Simulation summary

K₂Na₂O₁₂Ta₃W [R3m]
functional: DFT (r2SCAN)
phonon-limited resistivity at 300 K along the best direction in r2SCAN: 37.17 μΩ cm
ratio of the highest to the lowest resistivity by direction in r2SCAN: 1.16
phonon-limited resistivity at 77 K by Ziman's formula in r2SCAN: 3.58 μΩ cm
rise of the phonon-limited resistivity with temperature at 300 K in r2SCAN: 0.446 % per K
Drude lifetime of the electrons at 300 K in r2SCAN: 14.4 fs
plasma energy in r2SCAN: 2.96 eV